According to r2SCAN+rVV10, KGaTe$_{2}$ [Fdd2, no. 43] has a ΔH$_{f}$ of -0.8 eV atom⁻¹.
According to the study of a defect (r2SCAN, against HSE06's band edges, with one trapped carrier's self-interaction removed), Bi on Si's site in moganite (SiO2) [C2/c] has a ΔH$_{f}$ of the defect at E$_{F}$ = E$_{VBM}$ + E$_{g}$/2 in its most favorable growth limit of 3.00 eV.
At the the study of doping limits (r2SCAN+rVV10, against HSE06's band edges) level, Sr2P2Se6 [P21/c] shows an E$_{C}$ − E$_{F}$ at the n-type doping limit of 0.86 eV.
At the DFT-PBEsol level, Ca3Ga3N5 [P-1] shows a ΔH$_{f}$ of -0.8 eV atom⁻¹.
At the r2SCAN+rVV10 level, La$_{3}$PtSn [Pnma, no. 62] shows an elastic shear modulus of 17 GPa and a Young's modulus E of 46 GPa.
At the DFT (r2SCAN) level, a (100) slab of RhBiSb [P2$_{1}$/c, no. 14] shows a surface energy per unit area of 0.8 J/m².
At the r2SCAN+rVV10 level, ordered ZnTe$_{0.5}$S$_{0.5}$ [P3m1, no. 156] shows an elastic shear modulus of 28 GPa and a Young's modulus E of 73 GPa.
At the hybrid DFT (HSE06) level, SrCuZn(PO$_{4}$)$_{2}$ [P-1, no. 2] shows a theoretical band gap E$_{g}$ of 4.2 eV.
At the r2SCANh level, MgGa$_{2}$SnN$_{4}$ [Pc, no. 7] shows a magnetization M of 0.0 μB per atom.
According to DFT (r2SCAN), CrTe$_{7}$S$_{7}$O$_{29}$(SO$_{3}$) [P1, no. 1] has a theoretical band gap E$_{g}$ of 1.0 eV.
According to DFT (r2SCAN), W$_{23}$OsRh$_{48}$ [Pm, no. 6] has an elastic shear modulus of 150 GPa and a Young's modulus E of 387 GPa.
According to hybrid DFT (HSE06), AgAlSiSe$_{4}$ [I-4, no. 82] has a theoretical direct gap E$_{g}$^dir of 3.42 eV.